Calculated properties

crystal, system, functional, remark, result
isolated Na adatom on Cu(100), -, transition-state theory on PBEsol with r2SCAN+rVV10's prefactor, "the same calculation in r2SCAN+rVV10 missed its lab check on barriers; only a scale, as the barrier is under 3 kT", rate per path of hopping in the easiest direction (100 °C) 1.4e+11 s⁻¹; rate per path of hopping in the easiest direction (250 °C) 3e+11 s⁻¹; rate per path of hopping in the easiest direction (400 °C) 4.5e+11 s⁻¹
F2 on θ-TaN(0001) carrying a complete NH overlayer in the lattice sites of the next N layer, "coverage 1.12 per nm², reacted: split into 2 × F (on Ta), 1 F-F bond opened", r2SCAN+rVV10, an idealized termination, net Bader charge on the adsorbate's original atoms -1.42 e; work function change on adsorption 0.78 eV
gas-phase EI fragmentation pathway SiFCl2 + e⁻ → SiFCl + Cl⁺ + 2e⁻, -, B2GP-PLYP-D3(BJ)//ωB97X-D3(BJ), not checked against measurements, thermochemical threshold energy at 0 K 15.64 eV
bare C54-TiSi2(001), "HfCl4 adsorbed on a full inhibitor layer of acetylacetone (enol) (bound by Hacac → C5H7O2* + H*; 2.6 per nm²), less one molecule per cell,, 1.57 nm² cell, gas at 10 Pa", transition-state theory on optB88-vdW//r2SCAN+rVV10, not checked against measurements; the slab has a lower form; with estimated vibrations, "log10 of the equilibrium fractional coverage by the intact molecule, ignoring reactions (250 °C) 0.0"
the gas-phase dissociative electron attachment e⁻ + SnFI → SnF⁻ + I, -, PBE0-D3(BJ)//ωB97X-D3(BJ), not checked against measurements, thermochemical threshold energy at 0 K 1.69 eV
hydrogenated amorphous silicon carbonitride (SiCN:H) with 39% H (modelled as Si36N22C28H54), one HF molecule, PBE0-D3(BJ) on r2SCAN+rVV10 geometries, "not checked against measurements; the glass is a bond-switching model; for the intact gas, which may also react with the glass; in some cells a lower path may be missing, or the barrier is only a lower bound for its path, or the top is approximate, as no saddle converged, or what the saddle joins is unconfirmed", "barrier to permeation (highest point of the easiest path through the glass, relative to the free gas, median over 5 cells) -0.10 eV; barrier to diffusion (highest point of the easiest path through the glass, relative to the lowest site, median over 5 cells) 0.63 eV"
"initially bare CoSi2(111), ending in a Si-Co-Si trilayer, after adsorbing 8.2 H per nm²", 1.10 nm² cell, r2SCAN+rVV10, -, mean Bader charge before the modification (surface Co bonded to 1 H of the added atoms) -1.02 e; mean Bader charge after the modification (surface Co bonded to 1 H of the added atoms) -0.91 e; mean length of the intact back bonds to Si before the modification (surface Co bonded to 1 H of the added atoms) 2.287 Å; mean length of the intact back bonds to Si after the modification (surface Co bonded to 1 H of the added atoms) 2.307 Å
rutile-type TiO2(110) fluorinated to 5.2 terminal F and 5.2 bridging F per square nanometer, "etch step *TiF2 + *O + HF(g) + HF(g) → *TiF2-F + *O-H + HF(g) (HF splitting its H-F bond over TiF2 and O, with a second HF as the proton's relay), starting coordination of one Ti at the site: 4 O at 1.86, 1.90, 1.90, 2.02 Å + 2 F at 1.97, 1.97 Å, A_cell = 1.15 nm²", RPBE//r2SCAN+rVV10, "not checked against measurements; sensitive to the slab's thickness; the surface is metastable, as it has a lower form", "co-adsorption energy of both molecules before reaction (negative if bound) -0.11 eV; reaction energy (from the separated reactants to the separated products) 1.08 eV; reaction energy (from the separated reactants to the adsorbed products, before desorption) 1.16 eV"